Simulation summary

When AsPTe3 (space group C2/m) is calculated with rVV10 (remark: doubtful: the cell and its end members may not have kept one structure), the energy of mixing from As2Te3 and P2Te3 in the R-3m structure is 5.731 meV/atom.